- GaBAl4N6 in Cm, no. 8: DFT-LDA (remark: doubtful: it includes the strain energy of another functional's geometry) formation enthalpy -1.4 eV/atom
- ZrHfAs2Br2 in P2/m, no. 10: MACE-MPA-0 (machine-learned potential) (remark: doubtful: it includes the strain energy of another functional's geometry) formation enthalpy -0.8 eV/atom
- SnGeO4 in Cmmm: DFT-LDA (remark: doubtful: it includes the strain energy of another functional's geometry) formation enthalpy -2.0 eV/atom
- CoFe2Mn2 in Cm, no. 8: MACE-MPA-0 (machine-learned potential) formation enthalpy 0.1 eV/atom